Computed values

Within HSE, rhombohedral Ga4HgP4Se (R3m) is found to have a computed least direct gap of 1.64 eV.
Within r2SCAN+U, trigonal Co2SbO6 (P-31m) is found to have a magnetic moment of 0.00 μB/atom.
CaFeVO5 (C2/c) was studied in r²SCAN, where its formation energy equals -2.57 eV/atom.
Within HSE, gadolinium aluminate perovskite is found to have a magnetic moment of 0.00 μB/atom.
tetragonal TlCd2CsP2 (P4/nmm) was studied in HSE, where its computed least direct gap equals 1.42 eV.
Within r2SCAN+U, FeHPO3 (Pmn21) is found to have a largest atomic moment of 3.39 μB, a magnetisation of 0.00 T and a lead of parallel spins over the best other order of -8.3 meV per magnetic atom.
tetragonal Ba(OH)2 (barium hydroxide) (I4mm) was studied in r2SCAN+rVV10, where its density equals 4.21 g/cm³, its energy above competing phases equals 93 meV/atom and its cohesive energy equals 4.41 eV/atom. When Ba(OH)2 (rhombic) is measured, the density is 4.5 g/cm³ (293 K).
Within an independent-particle absorption spectrum (r2SCAN, shifted to HSE06's gap), KCuSe (P63/mmc) (gap: HSE06, wavelength: 808, thickness: 500) is found to have a computed height of the onset of absorption above the band gap of 0.00 eV, a refractive index at 808 nm of 2.63 and a birefringence at 808 nm of 0.812.
Within r²SCAN, orthorhombic TiEuN2 (Pmmn) is found to have a formation energy of -1.66 eV/atom.
Within a test of r2SCAN's magnetic order (no splitting calculated), tetragonal Sc2LiCl6 (P42/mnm) is found to have a mean altermagnetic splitting in HSE06 of 0.000 eV.
cubic LiB (lithium monoboride) (Pn-3m) was studied in HSE, where its computed least direct gap equals 1.63 eV.
Within r2SCAN+rVV10, NaIrO3 (R-3) is found to have a volume of 12.3 Å³/atom.
Within HSE, tetragonal TlReO4 (thallium perrhenate) (P4/nbm) is found to have a computed band gap of 3.64 eV.
rhombohedral K4SBr2 (R-3m) was studied in r2SCAN+rVV10, where its formation energy equals -1.61 eV/atom.
monoclinic Au3LiNa4O4 (Cm) was studied in r2SCANh, where its formation energy equals -1.11 eV/atom.
hexagonal VAuS2 (P63/mmc) was studied in r²SCAN, where its magnetic moment equals 0.00 μB/atom.